compound, symmetry, case, method, remark, result
SrCuAsF, "P4/nmm, No. 129", [100]–[001] shear strain: +3.38%, r2SCAN meta-GGA, -, average distance from each atom to its closest neighbor 2.441 Å; minimum distance from As to its nearest neighbors 2.421 Å; distance from arsenic to the furthest atom in its first coordination sphere 2.435 Å
Ga₄CO₄, "I4̄, No. 82", "+1.5% [110] uniaxial strain, lateral dimensions fixed", r2SCAN meta-GGA, -, average distance from each atom to its closest neighbor 1.889 Å; minimum distance from O to its nearest neighbors 1.880 Å; distance from oxygen to the furthest atom in its first coordination sphere 1.929 Å
Y2SiAlC, P4/mmm, on the lattice of Y2GaAlC, r2SCAN meta-GGA, -, average distance from each atom to its closest neighbor 2.406 Å; average Si-site bond length (22 nearest neighbors) 3.604 Å
InS, "R3̄m, No. 166", [112̄0]–[0001] shear strain: +1.5%, HSE06+D3, -, average distance from each atom to its closest neighbor 2.516 Å; minimum distance from S to its nearest neighbors 2.516 Å; distance from sulfur to the furthest atom in its first coordination sphere 2.517 Å
ScPt₂Zn₃, "P6/mmm, No. 191", "(0001) plane strained biaxially by +1%, remaining dimensions unchanged", r2SCAN meta-GGA, -, average distance from each atom to its closest neighbor 2.654 Å; minimum distance from Sc to its nearest neighbors 2.975 Å; distance from scandium to the furthest atom in its first coordination sphere 2.975 Å
LiPdP, "F4̄3m, No. 216", at the lattice parameters of CuPdP, r2SCAN meta-GGA, -, average distance from each atom to its closest neighbor 2.417 Å; average Li-site bond length (4 nearest neighbors) 2.417 Å
CaNi₂AgZn₂, "P3̄m1, No. 164", at the lattice parameters of CaAu₂AgZn₂, r2SCAN meta-GGA, -, average distance from each atom to its closest neighbor 2.632 Å; average Ni-site bond length (10 nearest neighbors) 2.873 Å
CrB-type NbB, "Cmcm, No. 63", [001]–[010] shear strain: +3%, r2SCAN meta-GGA, -, average distance from each atom to its closest neighbor 2.127 Å; minimum distance from B to its nearest neighbors 1.854 Å; distance from boron to the furthest atom in its first coordination sphere 1.916 Å
RbHS, "P2₁/m, No. 11", at the lattice parameters of KHS, HSE06 hybrid DFT, -, average distance from each atom to its closest neighbor 1.886 Å; average Rb-site bond length (10 nearest neighbors) 3.240 Å
BaZnCd, "C2/m, No. 12", -, GGA-PBEsol, doubtful, average distance from each atom to its closest neighbor 2.942 Å
HfGa2Al, I4/mmm, on the lattice of TaGa2Al, r2SCAN meta-GGA, -, average distance from each atom to its closest neighbor 2.693 Å; average Hf-site bond length (12 nearest neighbors) 2.804 Å
Al₇P₂As₃Sb₂, "R3m, No. 160", "(101̄0) plane strained biaxially by +3%, remaining dimensions unchanged", r2SCAN meta-GGA, -, average distance from each atom to its closest neighbor 2.503 Å; minimum distance from P to its nearest neighbors 2.427 Å; distance from phosphorus to the furthest atom in its first coordination sphere 2.514 Å
Nb₅In, "P4/mmm, No. 123", "(001) plane strained biaxially by +3.6%, remaining dimensions unchanged", r2SCAN meta-GGA, -, average distance from each atom to its closest neighbor 2.929 Å; minimum distance from In to its nearest neighbors 3.030 Å; distance from indium to the furthest atom in its first coordination sphere 3.539 Å
Ca2FeO3, Immm, on the lattice of Sr2FeO3, GGA-PBEsol, -, average distance from each atom to its closest neighbor 2.098 Å; average Ca-site bond length (7 nearest neighbors) 2.571 Å
Al2SSe2, Imm2, on the lattice of Ga2SSe2, r2SCAN meta-GGA, -, average distance from each atom to its closest neighbor 2.279 Å; average Al-site bond length (4 nearest neighbors) 2.367 Å
Eu₂O₂Se, "P3̄m1, No. 164", "-3% [112̄0] uniaxial strain, lateral dimensions fixed", GGA-PBEsol, -, average distance from each atom to its closest neighbor 2.407 Å; minimum distance from Eu to its nearest neighbors 2.266 Å; distance from europium to the furthest atom in its first coordination sphere 2.332 Å
rutile GeO2, P42/mnm, +5.4% shear strain between [001] and [100], r2SCAN meta-GGA, -, average distance from each atom to its closest neighbor 1.851 Å; minimum distance from O to its nearest neighbors 1.851 Å; distance from oxygen to the furthest atom in its first coordination sphere 1.908 Å
RhPdCuAl, "F4̄3m, No. 216", "(111) plane strained biaxially by +3%, remaining dimensions unchanged", r2SCAN meta-GGA, -, average distance from each atom to its closest neighbor 2.574 Å; minimum distance from Cu to its nearest neighbors 2.587 Å; distance from copper to the furthest atom in its first coordination sphere 2.645 Å
Y5SbP4, Immm, +4.5% shear strain between [010] and [001], r2SCAN meta-GGA, -, average distance from each atom to its closest neighbor 2.843 Å; minimum distance from P to its nearest neighbors 2.802 Å; distance from phosphorus to the furthest atom in its first coordination sphere 2.935 Å
La₂NiCu, "Amm2, No. 38", at the lattice parameters of La₂PdCu, r2SCAN meta-GGA, -, average distance from each atom to its closest neighbor 2.795 Å; average Ni-site bond length (9 nearest neighbors) 3.027 Å
Ca₃PBr₃, "Pm3̄m, No. 221", at the lattice parameters of Ca₃AsBr₃, r2SCAN meta-GGA, -, average distance from each atom to its closest neighbor 2.964 Å; average P-site bond length (6 nearest neighbors) 2.964 Å
wolframite InTaO4, P2/c, +4.5% shear strain between [100] and [010], r2SCAN meta-GGA, -, average distance from each atom to its closest neighbor 1.956 Å; minimum distance from In to its nearest neighbors 2.104 Å; distance from indium to the furthest atom in its first coordination sphere 2.301 Å
In₃Ga₅P₂As₆, "R3m, No. 160", [11̄00]–[0001] shear strain: +1.2%, r2SCAN meta-GGA, -, average distance from each atom to its closest neighbor 2.470 Å; minimum distance from P to its nearest neighbors 2.368 Å; distance from phosphorus to the furthest atom in its first coordination sphere 2.555 Å
NaCl-type InTe, -, "(111) plane strained biaxially by +2.4%, remaining dimensions unchanged", r2SCAN meta-GGA, -, average distance from each atom to its closest neighbor 3.164 Å; minimum distance from In to its nearest neighbors 3.164 Å; distance from indium to the furthest atom in its first coordination sphere 3.164 Å